| crystal | symmetry | method | energy of formation [eV per atom] |
|---|---|---|---|
| triclinic C16H20N10O4S2Zn | P-1 | r2SCAN+rVV10 | -0.22 |
| orthorhombic LaYAgAu intermetallic | Amm2 | DFT (r2SCAN) | -0.58 |